Simulation summary

## HfO2 (Pmn21), (100) surface, 8.5 Å film
MS1 results
remark: doubtful: it includes the strain energy of another functional's geometry
γ_surf: 1.81 J/m^2

## Pd5Sn (Cmme, No. 67), (110)-oriented surface, t_film = 4.5 Å
BEEF-vdW results
remark: doubtful: it includes the strain energy of another functional's geometry
γ_surf: 1.16 J/m^2

## Mg2C3 (magnesium sesquicarbide) (Pnnm, No. 58), (100)-oriented surface, t_film = 7.9 Å
r²SCAN results
γ_surf: 1.54 J/m^2

## LaRu2GeN (Cmcm), (100) surface, 7.9 Å film
PBEsol results
γ_surf: 1.87 J/m^2

## HfCuSiAs (P4/nmm, No. 129), (100)-oriented surface, t_film = 5.4 Å
PET-OMat-S (machine-learned potential) results
γ_surf: 1.60 J/m^2

## Mn8Si (I4/mmm, No. 139), (110)-oriented surface, t_film = 15.6 Å
PBEsol results
remark: doubtful
γ_surf: 3.27 J/m^2

## Co8Au (I4/mmm, No. 139), (001)-oriented surface, t_film = 7.1 Å
MACE-MPA-0 (machine-learned potential) results
γ_surf: 2.22 J/m^2

## Ni2CuGe4 (R-3m, No. 166), (10-11)-oriented surface, t_film = 9.8 Å
BEEF-vdW results
remark: doubtful: it includes the strain energy of another functional's geometry
γ_surf: 0.83 J/m^2